First-principles data

Within PBEsol, Li2Mg2TlGaO6 (C2) (+1.5% biaxial strain in the (001) plane, other dimensions held) is found to have a static dielectric constant of 23.